GeSi2N4 (space group Pm), +2% uniaxial strain along [010], other dimensions held; DFT (LDA) (remark: doubtful); E(ε) − E(0): 6.038 meV/atom